Computed values

When FeAg (P4/mmm) is calculated with GGA-PBEsol (remark: doubtful: the cell and its end members may not have kept one structure), the mixing energy relative to Ag and Fe in the Fm-3m structure is 391.4 meV per atom.